Computed values

Calculations on a germanium-for-silicon substitution in Sc4Si3 (I-43d) (1 in 12) with HSE06 hybrid DFT yield a ΔE_sub of -0.3 eV. With DFT (PBEsol), we obtain for VCr3Al5 (Imm2) (remark: doubtful: the cells may differ in a second way, such as a distortion that only some of them made, so their differences needn't come from the stated change) a density of states N(E) averaged over approximately EF ± 0.4 eV of 0.757 states/eV per atom, a VRH shear modulus G of 72.05 GPa and an E_Hill of 182.8 GPa. Calculations on ordered InTe0.25S0.75 (Fmm2) with HISS yield a direction-averaged hole mass mh (harmonic mean) of 0.406 m_0. Calculations on YBi2Cu3O6 (C2/m) with DFT-LDA (remark: doubtful: it includes the strain energy of another functional's geometry) yield a heat of formation of -1.6 eV/atom. With r2SCAN+D3(BJ)-ATM, we obtain for the (10-11) surface of MgBe2N2 (P-3m1) (13.6 Å film) a specific surface energy of 1.5 J/m2. With LAK, we obtain for a neutral antimony antisite on the tellurium site (6-fold site) in a sheet of Bi2Sb2Se3Te3 (20-atom cell) an ionization energy of 5.2 eV. Calculations on V4ZnC2S (P-6m2) with N12 (remark: doubtful: it includes the strain energy of another functional's geometry) yield a heat of formation of -0.6 eV/atom. With EAM (force field), we obtain for FeCo3Pd2 (P-3m1) a cell volume per atom of 13 Å³ per atom. With r2SCAN+rVV10, we obtain for a rhodium-for-iridium substitution in Ca4IrO6 (R-3c) (1 in 4) a ΔE_sub of -0.5 eV. With PBEsol+D3, we obtain for a selenium-for-sulfur substitution in K2Cd2STe2 (C2/m) (1 in 4) a computed max. energy gap near EF of 1.337 eV and a computed E_gap (HOMO-LUMO) of 1.337 eV. With PBEsol+DMFT, we obtain for the CrMnAl(100) surface (I4mm) (5.7 Å film) a quasiparticle mass renormalisation of 1.907. Calculations on the Ga2PBi(110) surface (I-42d) (10.4 Å film) with MGGAC yield a computed direct band gap of 1.334 eV. With HSE06 hybrid DFT, we obtain for As substituting for Se (site 1 of 2) in SrCa5Se6 (C2/m) (1 in 18) (remark: doubtful: differences from other cells or methods may come from unequal k-meshes, smearings or other settings) a largest single-site spin moment (m_max) of 0.570 μB. With r2SCAN+SOC, we obtain for the InBi(11-20) surface (P-6m2) (8.6 Å film) (remark: doubtful) a density of states N(E) averaged over approximately EF ± 0.2 eV of 0.502 states/eV per atom. Calculations on a neutral Au-on-Sc antisite in ScPtAu (I4mm) (27-atom cell, from the pure elements) with DFT (PBEsol) yield a formation enthalpy of 2.7 eV. With DFT (PBEsol), we obtain for a lead-for-indium substitution (site 1 of 5) in In5AlAs2Sb4 (Pm) (1 in 10) a ΔE_sub of 0.9 eV.